crystal	symmetry	system	functional	remark	result
BN	F-43m	Cr on B's site, charge 0, spin 3/2, about C2v symmetry, nucleus: N with 3 B at 1.53 Å and 1 Cr at 1.82 Å, 1.82 Å from the atom with the most spin, mean of 2 alike	DD-PBE0 on HSE06 geometries	-	¹⁴N Fermi contact hyperfine constant -3.67 MHz; ¹⁴N dipolar HFCC A$_{dip}$ (A∥ = A$_{iso}$ + 2A_dip) -0.69 MHz; ¹⁴N NQCC -1.11 MHz; spin-up minus spin-down electron count in the atom's Voronoi cell 0.006 electrons
wurtzite AlN	P63mc	Be on Al's site next to a vacancy of N, charge +1, spin 1/2, about Cs symmetry, nucleus: N with 4 Al at 1.83 to 1.93 Å, 3.13 Å from the atom with the most spin, mean of 2 alike	r2SCAN on HSE06 geometries	in a test radical the isotropic part was over 25% off the all-electron value	¹⁴N Fermi contact hyperfine constant 5.93 MHz; ¹⁴N dipolar HFCC A$_{dip}$ (A∥ = A$_{iso}$ + 2A_dip) 1.54 MHz
gallium nitride (GaN)	-	Fe–Li complex (Fe$_\text{Ga}$–Li$_\text{i}$), charge +1, spin 5/2, about Cs symmetry, nucleus: N with 3 Ga at 1.94 to 1.95 Å and 1 Fe at 1.96 Å, 1.96 Å from the atom with the most spin, mean of 2 alike	PBEsol on HSE06 geometries	-	¹⁴N Fermi contact hyperfine constant 4.15 MHz; ¹⁴N dipolar HFCC A$_{dip}$ (A∥ = A$_{iso}$ + 2A_dip) 0.99 MHz; ¹⁴N NQCC -0.69 MHz; spin-up minus spin-down electron count in the atom's Voronoi cell 0.206 electrons
β-Si$_{3}$N$_{4}$	-	Hf–vacancy complex (Hf$_\text{Si}$–V$_\text{N}$), charge -2, spin 1/2, on the N site with 3 Si at a mean 1.74 Å, about Cs symmetry, nucleus: N with 3 Si at 1.71 to 1.82 Å, 3.84 Å from the atom with the most spin, mean of 2 alike	PBEsol on HSE06 geometries	-	¹⁴N Fermi contact hyperfine constant 10.0 MHz; ¹⁴N dipolar HFCC A$_{dip}$ (A∥ = A$_{iso}$ + 2A_dip) 0.75 MHz; ¹⁴N NQCC -2.16 MHz; spin-up minus spin-down electron count in the atom's Voronoi cell 0.023 electrons